We ran DFT-PBEsol on Ti2MoPdCd (No. 107) and found that its logarithmic average phonon frequency ω_log is 17.8 meV, its λep⟨(ħω)²⟩ is 154 meV² and its thermodynamic critical field Hc at 0 K is 0 mT.
When ZrTaWTc3 (No. 156) is calculated with phonons alone in r2SCAN, at 300 K, the electron λ_mfp (300 K, r2SCAN) is 32.3 nm.
We ran r2SCAN+rVV10 on Zn3AlSbTe3 (No. 160) and found that its crystal density is 5.30 g/cm³, its energy relative to competing phases is 32 meV/atom and its cohesive energy Ec is 2.82 eV atom⁻¹.
When BaRe2O8 (No. 87) is calculated with DFT-r2SCAN, the ΔEf is -2.19 eV atom⁻¹.
We ran DFT-PBE on LaIr2B2 (I4/mmm) and found that its ΔEf is -0.67 eV atom⁻¹.
We ran DFT-r2SCAN on Hf2ZrSnN (No. 63) and found that its calculated bandgap energy is 0.00 eV.
We ran DFT-HSE06 on Zn2P2S6 (No. 12) and found that its calculated minimum vertical gap between the valence and conduction bands is 3.50 eV.
We ran r2SCAN+rVV10 on SrSnSeS (P4mm) and found that its net spin moment is 0.00 μB per atom.